bare monoclinic HfO2(-111), surface Hf atom (bonded to 5 O, and to F of the adsorbate; 1.2 Å below the adsorbate-free surface's top heavy atom) beside reacted ClF3 (split into ClF (on O) and 2 × F (on Hf)), coverage 0.76 per nm² by PBEsol ΔSCF on r2SCAN+rVV10 geometries (remark: its lab check passed, but had no case like this; other products may be lower; less sure for a transition metal in a compound) -> Hf 4f7/2 BE shift from the substrate signal 0.35 eV